Simulation summary

| Compound | Symmetry | Case | Functional | Remark | Result |
|---|---|---|---|---|---|
| p(2×1)-O/Mo(110) (0.5 ML, threefold hollow) | - | Mo atom (in Cl3MoO; bonded to O and 3 Cl, and to 2 O of the surface) of reacted MoOCl4 (split into Cl3MoO (on Mo and O) and Cl (on Mo)), adsorbate coverage of 0.89 per nm² | r2SCAN on r2SCAN+rVV10 geometries | other products may be lower | Mo Bader charge (ground state) 2.17 e; atoms-in-molecules (AIM) charge on Mo with the core vacancy present and its charge counted 1.82 e; Bader electron gain ΔN of the adsorbate in response to core ionization (overestimates the transferred charge) 1.06 |
| OH-terminated amorphous SiO$_2$ (4.1 OH nm⁻²) | - | inhibitor layer of 1,2,4-triazole (bound by triazole + OH* → C2H2N3* + H2O), 1.45 nm² supercell | ωB97M-V//r2SCAN+rVV10 | r2SCAN+rVV10 missed its lab check on layers' densities and losses; one patch of a glass that a learned potential made; the full layer is unfavourable at 200 °C and 100 Pa; the slab has a lower form; this layer may not form | saturation packing density, limited by available sites or by a loss of over 0.7 eV in energy gain relative to the first molecule 3.4 molecules per nm² |
| InP | F-43m | O solute atom at an P lattice site, coherent TB on (111),, rotational twin, charge state +1 | HSE06 on r2SCAN geometries (VASP) | not checked against measurements; uncertain by about 0.005 eV from the potential step across the fault | dopant segregation energy at the site closest to the fault plane, taken from the side of the polar fault with the lower dopant energy, negative values meaning segregation is favored -0.031 eV |
| gaseous SnH3F | - | name: fluorotrihydridotin | ωB97X-D3(BJ) | - | centre-to-ligand Sn–H distance 1.694 Å; Sn–F separation 1.929 Å; F-Sn-H bond angle 105 °; angle H-Sn-H 114 ° |
| low-density a-InGaZnO$_4$ (ρ = 5.24 g/cm³) | - | O atom (neighbours Ga at 1.77 Å (which has 4 O), Zn at 1.96 Å (4 O), Zn at 1.99 Å (4 O); 3.01 Å from the defect) at an O vacancy holding one H (charge -1; as H on metal; the missing O was bonded to 2 Ga and 1 Zn; nearest metals Ga at 1.8 Å, Zn at 2.0 Å, Ga at 2.8 Å, Zn at 3.1 Å and Zn at 3.6 Å) | HSE06 on r2SCAN geometries | such values missed their lab check; a learned potential made the glass; it may ionize in a larger cell; metals trap two of the electrons, and in HSE06 such forms are almost never as stable as charge +1 | C_Q(¹⁷O) -4.84 MHz; η (EFG) 0.85 |
| wurtzite Al$_{0.75}$Sc$_{0.25}$N alloyed with In at 2.08% of the cation sites | - | σ = 0, single SQS configuration, Al$_{35}$Sc$_{12}$InN$_{48}$ | hybrid DFT (HSE06) | - | ε$_{11}$^S (static, ⊥ c) 8.96; ε$_{zz}$ (static, z ∥ c) at constant strain 11.82 |
| NiAs-type NbS | - | crystal structure from r2SCAN | HSE06 + Boltzmann transport with a constant relaxation time | the same calculation in r2SCAN missed its lab check on Hall coefficients for a constant mean free path; the lattice has imaginary phonons at 295 K in one or more functionals | ordinary Hall coefficient for B ∥ a and ω$_{cτ}$ ≪ 1 at 295 K (R$_H$ < 0 for electrons) -2.65 ×10⁻¹⁰ m³/C; ordinary weak-field Hall coefficient at 295 K with the field along the c axis (negative for electron-like carriers) -0.849 ×10⁻¹⁰ m³/C; ordinary Hall coefficient R$_0$ in the weak-field limit at 295 K, averaged over directions (negative for electron-like carriers) -2.05 ×10⁻¹⁰ m³/C |
| the gas-phase reaction PI → P + I | - | - | a collision-limit estimate on ωB97M(2)//PBE0-D3(BJ) | not checked against measurements | log10 of the upper limit to the high-pressure-limit rate constant (s⁻¹) at 200 °C -7.8; log10 of the upper limit to the high-pressure-limit rate constant (s⁻¹) at 300 °C -3.9; log10 of the upper limit to the high-pressure-limit rate constant (s⁻¹) at 400 °C -1.2 |
| alpha-quartz GeO$_2$ | - | In incorporated on the Ge sublattice | hybrid DFT (HSE06) | not converged with the cell's size; the host's gap may be too narrow; not checked against measurements | ε(-/3+) − E$_v$ 1.77 eV; E$_c$ − ε(-/3+) 4.09 eV |
| wurtzite AlN | P63mc | Sr on Al's site | DD-RSH-CAM | a lower state may be missing; this method missed its lab check on levels | emission linewidth at 300 K for electron capture by the 0 charge state 0.62 eV |
| the aqueous cleavage of the Si-N bond of SiH3-NHSiH3 (a cluster model of hydrogen-rich nitride or polysilazane) by HF with H3O⁺ | - | 3 further explicit waters, etchant at 1 mol/L, its parts already together, an alternative to the lowest path found, associative path | ωB97M-V/SMD//B3LYP-D4 | this method missed its lab check; rough, as a constrained structure stands in for a saddle; ωB97M-V's Si-N barriers are far below those from measured etch rates | maximum Gibbs energy rise from the reactants or any minimum to a later transition state at 25 °C 26.8 kJ/mol |
| monoclinic HfO$_2$ | - | Ir incorporated on the Hf sublattice, spin state with total moment 0 μB for defect charge -1 and 1 μB for defect charge -2 | hybrid DFT (HSE06) | a lower electronic state was found; one charge is never the lowest (negative U); from an extrapolated curve; such values missed their lab check | reorganisation energy λ for q = -2, starting at the q = -1 equilibrium geometry 1.90 eV |
| gas-phase reaction AlMe2Cl(NH2Me) → AlMe2Cl + MeNH2 | - | - | ωB97M(2)//PBE0-D3(BJ) | this method missed its lab check | bond dissociation energy at 298 K (as an enthalpy) 128.1 kJ/mol |
| sapphire (Al$_2$O$_3$) | - | In incorporated on the Al sublattice, charge -1, spin 1/2, about C3 symmetry, nucleus: In with 6 O at 2.10 to 2.34 Å, part of the defect and with the most spin | hybrid DFT (HSE06) | this charge is never the stable one; the isotropic part lacks core polarization | smallest-magnitude principal value of the ¹¹⁵In hyperfine tensor 11058 MHz; principal ¹¹⁵In hyperfine coupling constant of intermediate magnitude 11058 MHz; A(¹¹⁵In) principal value (largest in magnitude) 11150 MHz |
| perovskite compound PbTiO$_3$ | - | pseudomorphic (001) layer, equibiaxial strain -2%, crystal symmetry P4mm | DFT (LDA) | not checked against measurements | strain energy referenced to the fully relaxed, stress-free cell 1.1 meV per formula unit; mean in-plane stress σ$_∥$ (tension positive) -0.8 GPa |
| gas-phase reaction Cu(acac)(C2H4) → Cu(acac) + C2H4 | - | acac: acetylacetonato | a collision-limit estimate on ωB97M-V//PBE0-D3(BJ) | not checked against measurements | log10 of the upper limit to the high-pressure-limit rate constant (s⁻¹) at 200 °C 2.3; log10 of the upper limit to the high-pressure-limit rate constant (s⁻¹) at 300 °C 5.1; log10 of the upper limit to the high-pressure-limit rate constant (s⁻¹) at 400 °C 7.0 |
| a bilayer of WSSe (Se-W-S from the bottom) on MoSe2 in AbA AbA stacking | - | sites lettered from the bottom, anions in capitals, strained to a common lattice | optB86b-vdW | not checked against measurements; sensitive to the choice of valence shells | E − E(AbA BcB) 67.69 meV per unit cell; interlayer distance between facing atomic planes 3.801 Å |
| aqueous complex formation ([Cd(H$_2$O)$_7$]^2+ + C$_2$H$_4$NO$_2$^- = [Cd(C$_2$H$_4$NO$_2$)(H$_2$O)$_4$]^+ + 3 H$_2$O) | - | ligand, in any protonation state: glycinate | r2SCAN-D4/SMD//B3LYP-D4 with 12 explicit outer waters | the same calculation in ωB97M-V/SMD missed its lab check; the method's mean absolute error on like measurements is 1.9 log units | lg K for complex formation at 25 °C 6.5 |
| gas-phase dissociation TiCp2Me2⁺ → TiCpMe2⁺ + Cp | - | - | ωB97M-V//ωB97X-D3(BJ) | not checked against measurements | dissociation energy at 0 K 2.22 eV |
| V_O in a-In-Ga-Zn-O (In:Ga:Zn = 4:1:1) | - | average of 6 O sites with 4 nearest-neighbor In | hybrid DFT (HSE06) | a learned potential made the glass; probably too shallow; leaves out levels buried in the valence band; some of its traps are shallow in r2SCAN, and may ionise in a larger cell | occupied KS defect level relative to the CBM, charge state 0 -1.00 eV |
| reaction CrF$_5$(g) + e⁻ → CrF$_4$⁺(g) + F(g) + 2e⁻ | - | - | PBE0-D3(BJ)//ωB97X-D3(BJ) | not checked against measurements | thermochemical onset at 0 K 13.17 eV |
| transition state of the gas-phase reaction Hf(CH3)2Cp2 + Si(OH)2(OSiH3)2 → Hf(OSi(OH)(OSiH3)2)(CH3)2Cp + CpH | - | singlet path; second reactant: a molecular model of a geminal silanol; surface modeled: silica | ωB97X-D3(BJ) | - | Hf-C distance (breaking bond) 2.62 Å; MBO(Hf–C) for the breaking bond 0.70; H-O distance (breaking bond) 1.25 Å; MBO(H–O) for the breaking bond 0.34; distance between the Hf and O atoms of the bond being made 2.13 Å; Mayer bond order of the forming Hf-O bond 0.52 |
| Si | - | defect pair of Zn at a substitutional site and an interstitial C atom, charge -1, spin 1/2, about C2v symmetry, nucleus: Si with 4 Si at 2.33 to 2.36 Å, 3.19 Å from the atom with the most spin, mean of 4 alike | PBEsol on HSE06 geometries | a lower, rearranged state exists | spin density integrated over the atom's Voronoi cell 0.029 electrons |
| isolated neutral S–Ca atom pair | - | lowest-energy state found, classical scattering from the repulsive branch, as a function of c.m. collision energy | scalar-relativistic PBE0 | not checked against measurements | momentum-transport cross section for collisions at 100 eV 3.38 Å²; momentum-transport cross section for collisions at 300 eV 1.96 Å²; momentum-transport cross section for collisions at 1000 eV 0.865 Å²; momentum-transport cross section for collisions at 3000 eV 0.376 Å² |
| bare Ge(100) p(2×2) surface with tilted dimers | - | B atom (in B2H6; bonded to 4 H) of reacted B2H6 (rearranged), adsorbate coverage of 0.78 per nm² | r2SCAN ΔSCF on r2SCAN+rVV10 geometries | not checked against measurements; other products may be lower | ΔBE(B 1s) vs. B bonded to 4 H and B in B$_2$H$_6$(g) -3.12 eV; initial-state contribution to the B 1s core-level shift relative to B bonded to 4 H and B in gas-phase B$_2$H$_6$ -0.22 eV; ΔBE_final-state(B 1s) vs. B bonded to 4 H and B in B$_2$H$_6$(g) -2.90 eV |
| amorphous gallium-zinc oxide (5:1 Ga:Zn) | - | O vacancy (charge +1; the missing O was bonded to 2 Ga and 1 Zn; nearest metals Ga at 1.9 Å, Ga at 2.0 Å, Zn at 2.5 Å, Ga at 3.0 Å and Ga at 3.2 Å) | hybrid DFT (HSE06) | not checked against measurements; a learned potential made the glass | excess energy over the mean of the next higher and next lower charge states (positive means never the ground state) 1.09 eV |
| AuAl | P2$_1$/m | V_Au-V_Al divacancy, lattice parameter β = 92 deg | r2SCAN + transition-state theory with r2SCAN vibrations | this method missed its lab check on diffusion in compounds; a lower path may exist | log₁₀(D$_{def}$/(cm² s⁻¹)) at 300 °C across (100) -9.0 |
| Ge dangling bond (backed by three O) with added F near the interface of nitrided GeO2 on Ge(001) | - | a-GeO$_2$ side of interface 1, d = 5.1 Å | DFT (r2SCAN) | one site in one model; shallow levels aren't counted; a lower structure may be missing | stable charge state throughout the Ge band gap 0.00 e |
| bare W(110) | - | inhibitor layer of hexafluoroacetylacetone (enol) (bound by Hhfac → C5HO2F6* + ½ H2), 1.48 nm² cell | RPBE//r2SCAN+rVV10 | r2SCAN+rVV10 missed its lab check on layers' densities and losses | reaction energy per added molecule from 0 to 0.7 per nm² -1.55 eV; reaction energy per added molecule from 0.7 to 1.3 per nm² -1.60 eV; reaction energy per added molecule from 1.3 to 2 per nm² -1.12 eV; reaction energy per added molecule from 2 to 2.7 per nm² 1.36 eV |
| oxygen vacancy (V_O) close to the interface between amorphous SiO$_2$ and amorphous InGaZnO$_4$ | - | a-InGaZnO$_4$ side of interface 1, d = 2.2 Å | TASK | one site in one model; a metastable level in HSE06; the glass itself may hold the carrier; a lower structure may be missing; the same calculation in HSE06 missed its lab check | ε(+2/+1) − E$_{VBM}$, a-InGaZnO$_4$ 2.26 eV |
| shorted PbTiO$_3$-based FeCAP (P4mm phase, (001) orientation) with Pt(001) electrodes | - | 21 cation planes thick, ending in TiO2, fcc Pt strained to fit the film, abrupt single-domain model | LDA on r2SCAN+rVV10 geometries | the same calculation in HSE06 missed its lab check; a band edge may be pinned at the Fermi level | n-type Schottky barrier with polarisation pointing away from the interface 0.65 eV; n-type Schottky barrier with polarisation pointing towards the interface 0.20 eV; hole barrier height for polarization directed away from the interface 0.98 eV; p-type SBH (polarization into the interface) 1.43 eV |
| gas-phase reaction HN(CH3)2 + cyclo[OSiH2OSiH2] → CH3N(CH3)SiH2OSiH2OH | - | second reactant: a molecular model of a siloxane ring of two Si; surface modeled: silica | transition-state theory with Eckart tunneling on ωB97M-V//ωB97X-D3(BJ) | not checked against measurements; overstated, as the saddle lies below the reactants | common logarithm of the limiting high-pressure reaction probability per collision at 100 °C -6.1; common logarithm of the limiting high-pressure reaction probability per collision at 200 °C -5.9; common logarithm of the limiting high-pressure reaction probability per collision at 300 °C -5.7; common logarithm of the limiting high-pressure reaction probability per collision at 400 °C -5.6 |